Simulation summary

α-quartz SiO2(0001) with 9.7 geminal silanols per nm², etch step (*O)2Si(OH)2 + H3PO4(g) → (*O)Si(OH)2(OPO(OH)2) + *OH (H3PO4 breaking the Si-O back bond), 1.44 nm² cell by r²SCAN+rVV10 (remark: charges from the smooth valence density) => total Bader charge Q of the gas-derived atoms in the TS structure -0.17 e, Σq_Bader (gas-derived atoms, products adsorbed) -0.13 e